First-principles data

α-cristobalite SiO2(101) with a single-silanol density of 4.9 nm⁻², band of the antisymmetric deformation of CH3 bonded to Si (6 modes per cell) at the reacting site before the step O-SiMe3* + AlMe3 → O-AlMe2* + SiMe4 (earlier: SiMe3(NMe2) binds at O-H and loses NMe2 as HNMe2), 1.6 nm² cell; DFT (PBEsol) (remark: not checked against measurements; rough, from few k-points); infrared band strength per cell, summed over the two in-plane axes: 6.3 km/mol